Computed values

Crystal & Symmetry & Theory & Bulk modulus [GPa] \\
\hline
CaMgZn2Al2 & P-3m1 & SevenNet-0 (machine-learned potential) & 47 \\